| Formula | System | Functional | Remark | Result |
|---|---|---|---|---|
| reaction Ti(N(CH3)2)2Cl2* → Ti(N(CH3)2)Cl2* + N(CH3)2* on Al-terminated γ-TiAl(110) precovered with 17.5 Al per nm² | supercell area of 1.37 nm² | rev-vdW-DF2 | this method missed its lab check on clean surfaces' barriers | activation energy from the adsorbed reactant 0.43 eV; transition-state energy referenced to the vapor-phase reactant -1.16 eV; transition-state destabilization relative to the clean surface, both energies referenced to the gas (positive = less stable) 0.50 eV |
| reaction Al(iPr-amd)(C2H5)* → Al(iPr-amd)* + C2H5* on Al/Cu-terminated η2-CuAl(001) (axes b < c < a) | iPr-amd: N,N'-diisopropylacetamidinate | RPBE//rev-vdW-DF2 | - | activation energy from the adsorbed reactant 0.28 eV |
| SiH2Cl2* ⟶ SiHCl2* + H* on a 3.4 nm⁻² EtCp-precovered, Si-terminated CoSi2(111) surface | supercell area of 1.49 nm² | optB88-vdW//rev-vdW-DF2 | the same calculation in rev-vdW-DF2 missed its lab check on clean surfaces' barriers; the layer has a lower arrangement that the search missed; the barrier may be too high, as the path starts above the reactants' lowest state; DFT didn't follow the whole path | activation energy from the adsorbed reactant 0.70 eV; transition-state energy referenced to the vapor-phase reactant 0.17 eV |
| transfer of an acetylacetonate ligand from Ir(acac)(CO)2* to the Ir(100) surface, leaving Ir(CO)2* | acac: acetylacetonate | optB88-vdW//rev-vdW-DF2 | the same calculation in rev-vdW-DF2 missed its lab check; it probably has a faster way to split; only an estimate, as no saddle converged | activation energy from the adsorbed reactant 0.56 eV; transition-state energy referenced to the vapor-phase reactant -2.81 eV |
| reaction Hf(NH3)CpCl3* → Hf(NH3)CpCl2* + Cl* on Hf/N-terminated HfN(100) | - | optB88-vdW//rev-vdW-DF2 | the same calculation in rev-vdW-DF2 missed its lab check; an adsorbate's ring lies on the surface, and has nearly left its metal | activation energy from the adsorbed reactant 0.61 eV |
| CH3C* → CH2C* + H* on Al/Cu-terminated θ-CuAl2(101) | - | RPBE//rev-vdW-DF2 | - | activation energy from the adsorbed reactant 1.16 eV |
| Al(C2H5)F2(a) → Al(C2H5)F(a) + F(a) on RuAl(110)-Al/Ru | - | optB88-vdW//rev-vdW-DF2 | the same calculation in rev-vdW-DF2 missed its lab check; the top lies below the separated reactants or products | activation energy from the adsorbed reactant 0.51 eV; transition-state energy referenced to the vapor-phase reactant -1.28 eV |
| CH2* ⟶ CH* + H* on a 7.6 nm⁻² Si-precovered, Si-terminated IrSi(011) surface (b < a < c) | supercell area of 1.57 nm² | r²SCAN+rVV10//rev-vdW-DF2 | the same calculation in rev-vdW-DF2 missed its lab check on clean surfaces' barriers | activation energy from the adsorbed reactant 1.36 eV; reverse barrier height, E_b,rev, from products at infinite separation on the surface 1.96 eV; transition-state destabilization relative to the clean surface, both energies referenced to the gas (positive = less stable) -0.83 eV |
| surface reaction CHCCHCO_ads → CHCCH_ads + CO_ads over Rh(100) | - | rev-vdW-DF2 | this method missed its lab check | activation energy from the adsorbed reactant 0.65 eV; transition-state energy referenced to the vapor-phase reactant -3.87 eV |
| the reaction Mo(CH2CHCH2)4* → Mo(CH2CHCH2)3* + CH2CHCH2* on Mo(110) precovered with 9.1 NH per nm² | 1.75 nm² cell | r²SCAN+rVV10//rev-vdW-DF2 | the same calculation in rev-vdW-DF2 missed its lab check on clean surfaces' barriers; the layer rearranges into a higher form than its reference, and a lower one may exist; the layer has a lower arrangement that the search missed | activation energy from the adsorbed reactant 0.55 eV |
| SiCl4* dissociation into SiCl3* and Cl* on Si-terminated Mo3Si(110) with 8.9 preadsorbed O atoms per nm² | supercell area of 1.35 nm² | optB88-vdW//rev-vdW-DF2 | the same calculation in rev-vdW-DF2 missed its lab check on clean surfaces' barriers; the layer has a lower arrangement that the search missed; the layer rearranges into a higher form than its reference, and a lower one may exist | activation energy from the adsorbed reactant 1.31 eV; transition-state energy referenced to the vapor-phase reactant 0.69 eV |
| CF_ads → C_ads + F_ads on Ru(0001) (N precoverage = 5.9 nm⁻²) | supercell area of 1.02 nm² | optB88-vdW//rev-vdW-DF2 | the same calculation in rev-vdW-DF2 missed its lab check on clean surfaces' barriers | activation energy from the adsorbed reactant 1.51 eV; reverse barrier height, E_b,rev, from products at infinite separation on the surface 1.10 eV; transition-state destabilization relative to the clean surface, both energies referenced to the gas (positive = less stable) 1.11 eV |
| surface reaction Mo(CO)6* → Mo(CO)5* + CO* on tetragonal MoSi2(110) (Mo/Si termination) | - | RPBE//rev-vdW-DF2 | DFT didn't follow the whole path; the saddle is mainly another motion than the bond's breaking; the reactant is unbound in this method, so this means little | activation energy from the adsorbed reactant 0.31 eV |
| reaction CoCp(CO)2* → Co(cyclo[CCHCHCHCH])(CO)2* + H* on Co/Si-terminated CoSi(100) precovered with 1.9 (Cp) per nm² | supercell area of 1.56 nm² | RPBE//rev-vdW-DF2 | an adsorbed state may be short-lived | activation energy from the adsorbed reactant 0.47 eV |
| the reaction Al(iPr-amd)(CH3)2* → Al(CH3)2* + iPr-amd* on Al-terminated NiAl(100) | iPr-amd: N,N'-diisopropylacetamidinate | rev-vdW-DF2 | this method missed its lab check | activation energy from the adsorbed reactant 0.61 eV; transition-state energy referenced to the vapor-phase reactant -1.64 eV |
| the reaction ZrI* → Zr* + I* on Al-terminated D023-ZrAl3(110) | - | rev-vdW-DF2 | this method missed its lab check | activation energy from the adsorbed reactant 0.96 eV |